With r2SCAN+D3(BJ)-ATM+SOC, we obtain for Ga1 In3 P3 Sb1 (Cm) a ΔH_f of -0.3 eV/atom.
Calculations on Ba1 Cd1 O1 Po1 (P63mc) with r2SCAN+rVV10 yield a ΔH_f of -1.6 eV/atom.
Calculations on CaAu2 (Imma) with OFR2 (remark: doubtful: it includes the strain energy of another functional's geometry) yield a ΔH_f of -0.7 eV/atom.
With r2SCAN+D3(BJ), we obtain for As1 Mg1 Sb1 Sn1 (R3m) a ΔH_f of -0.3 eV/atom.